At the r²SCAN+rVV10 on rescaled r²SCAN geometries level, S trapped at a vacancy of N in WN [Pm-3m] (remark: not checked against measurements; the lowest interstitial has a host atom off its site, which may take a high barrier to reach; in the undisturbed crystal it would dissolve less, bind to vacancies more strongly and perhaps move faster) shows a log10 of the vacancies per host atom needed to trap half of the S (100 °C) of -45.1, a log10 of the vacancies per host atom needed to trap half of the S (400 °C) of -24.9 and a log10 of the vacancies per host atom needed to trap half of the S (800 °C) of -15.5. According to RPBE on rescaled r²SCAN geometries, S bound to the O vacancy in ruthenium oxide (RuO<sub>2</sub>) [P4<sub>2</sub>/mnm, No. 136] (remark: not checked against measurements; run without spin, though r2SCAN would give the crystal moments) has a log10 of the vacancies per host atom needed to trap half of the S (100 °C) of -58.8, a log10 of the vacancies per host atom needed to trap half of the S (400 °C) of -32.8 and a log10 of the vacancies per host atom needed to trap half of the S (800 °C) of -20.7.